Simulation summary

1. hexagonal La$_{2}$O$_{3}$, substitutional Zn impurity at the La site paired with a vacant La site, in the lowest form on its migration path: hybrid DFT (HSE06) (remark: the pair may not be bound; a rival form or path lies close; not checked against measurements) lowest principal value of the force dipole tensor at defect charge q = -4, Fermi level at the top of the valence band (positive when it dilates the crystal) 1.1 eV, middle principal elastic dipole moment at charge -4, Fermi level at VBM (sign convention: positive expands the crystal) 5.6 eV, most positive principal value of the elastic dipole tensor for charge state -4, Fermi level pinned at the VBM (positive for an expansive defect) 6.1 eV
2. bixbyite In2O3 (Ia-3), Bi on In's site, in its lowest form at each charge: hybrid DFT (HSE06) (remark: the supercell may bias an open shell's anisotropy; not checked against measurements) lowest principal value of the force dipole tensor at defect charge q = +1, Fermi level at the top of the valence band (positive when it dilates the crystal) 6.3 eV, middle principal elastic dipole moment at charge +1, Fermi level at VBM (sign convention: positive expands the crystal) 6.7 eV, most positive principal value of the elastic dipole tensor for charge state +1, Fermi level pinned at the VBM (positive for an expansive defect) 7.0 eV
3. monoclinic HfO2 (P21/c), Ti on Hf's site next to interstitial H, in its lowest form at each charge: DFT (r2SCAN) (remark: not checked against measurements) lowest principal value of the force dipole tensor at defect charge q = +1, Fermi level at the top of the valence band (positive when it dilates the crystal) -8.6 eV, middle principal elastic dipole moment at charge +1, Fermi level at VBM (sign convention: positive expands the crystal) -2.0 eV, most positive principal value of the elastic dipole tensor for charge state +1, Fermi level pinned at the VBM (positive for an expansive defect) -1.9 eV
4. 3C-SiC, substitutional Co impurity at the Si site, in its lowest form at each charge: hybrid DFT (HSE06) (remark: not checked against measurements) lowest principal value of the force dipole tensor at defect charge q = 0 (positive when it dilates the crystal) -0.9 eV, intermediate eigenvalue of the elastic dipole tensor in charge state 0 (positive for lattice expansion) -0.9 eV, largest eigenvalue of the defect force-dipole tensor at charge 0 (positive when the defect expands the lattice) 7.1 eV